Simulation summary

With rev-vdW-DF2, we obtain for SiCl2I2* → SiCl2I* + I* on the Si-terminated tetragonal MoSi2(112) surface (remark: not checked against measurements; an adsorbate has partly split) a ΔE_rxn (species adsorbed separately) of -1.30 eV.
With rev-vdW-DF2, we obtain for HCl_ads + O_ads -> OH_ads + Cl_ads on NiSi(111) (mixed Ni/Si-terminated) (remark: not checked against measurements) a ΔE_rxn (species adsorbed separately) of -1.38 eV.